First-principles data

Crystal & Symmetry & Method & Heat of formation [eV atom⁻¹] \\
\hline
LuInS$_2$ & R3m & N12 & -1.23 \\